Simulation summary

We ran LC-ωPBE-D3(BJ)/SMD//B3LYP-D4 with no outer waters on the aqueous equilibrium [Hf(H2O)8]⁴⁺ + Cl⁻ ⇌ [HfCl(H2O)7]³⁺ + H2O (remark: the same calculation in ωB97M-V/SMD missed its lab check; the method's mean absolute error on like measurements is 8.8 log units) and found that its binding constant expressed as log10 K at 25 °C is 8.6.